First-principles data

Q: What does DFT (PBEsol) give for SrPtO₃ (Cmcm) (remark: without LO-TO splitting)?
A: The highest zone-center phonon is 621 cm⁻¹.

Q: What does PET-OMat-S+D3(BJ) (machine-learned potential) give for Ta₂Cr₂O₁₁ (R-3m) (remark: without LO-TO splitting)?
A: The highest zone-center phonon is 1056 cm⁻¹.